CoIn3 (No. 136) (+0.8% biaxial strain in the (100) plane) was studied in DFT-PBEsol, where its density of states within about 0.4 eV of the Fermi level equals 0.443 states/eV per atom, its energy relative to the unstrained cell equals 1.241 meV/atom and its mean in-plane stress, positive in tension equals 1.214 GPa.

MgNiSn2O6 (No. 146) (spins alternating (10-10) planes) was studied in hybrid DFT (HSE06), where its net magnetic moment equals 0.00 μB per atom.

Within DFT (r2SCAN), Ir2ZnAl (No. 221) is found to have an energy relative to the Fm-3m order of -7.101 meV/atom.

Ag6Pd (No. 148) was studied in DFT (LDA) (remark: without LO-TO splitting), where its highest zone-center phonon frequency equals 193 cm⁻¹.

CsNaPdSi2 (No. 187) was studied in DFT (LDA) (remark: without LO-TO splitting), where its highest zone-center phonon frequency equals 672 cm⁻¹.

YbPt3B2 (P6/mmm) was studied in PET-OMat-S (machine-learned potential), where its volume equals 14.0 Å³ per atom.

Within DFT (r2SCAN), La2OSeF2 (No. 166) (at 16 GPa) is found to have a hole mass (harmonic mean over directions) of 1.264 m_e.

Within DFT-PBEsol, TiAu4Zn3 (No. 139) is found to have a formation energy of -0.25 eV per atom.

MoPt3 (No. 139) was studied in DFT (r2SCAN), where its volume equals 15.2 Å³ per atom.

In6AlSb7 (R3m) (+1.5% uniaxial strain along [1-100]) was studied in SevenNet-0 (machine-learned potential), where its energy relative to the unstrained cell equals 0.932 meV/atom and its uniaxial stress, positive in tension equals 0.565 GPa.

Experimentally, unstrained LaGaO3 (orthorhombic perovskite, Pnma) has a band gap of 4.4 eV. Within hybrid DFT (HSE06), rhombohedral LaGaO3 (No. 167) (+3.6% shear strain between [0001] and [1-100]) is found to have a calculated band gap of 5.33 eV.

Within DFT (LDA), KSnP (P63mc) is found to have an elastic constant C13 of 17.91 GPa, an elastic constant C33 of 51.90 GPa, an elastic constant C44 of 20.17 GPa, a Poisson's ratio (Hill average) of 0.231, a longitudinal speed of sound in a polycrystal of 4.144 km/s and a transverse speed of sound in a polycrystal of 2.450 km/s.